- tetragonal SrTiO3(001) (TiO2 termination), clean at the outset, after O→Cl exchange of 7.4 O per nm² with 2 Cl per O removed, lateral cell area of 1.21 nm²: r2SCAN+rVV10 (remark: a rebuilt layer, which a real surface needn't reach; from a provisional projection) mean ICOHP of the intact back bonds to O before the modification (lifted surface Sr bonded to 5 Cl of the added atoms) -0.57 eV, mean ICOHP of the intact back bonds to O after the modification (lifted surface Sr bonded to 5 Cl of the added atoms) -0.80 eV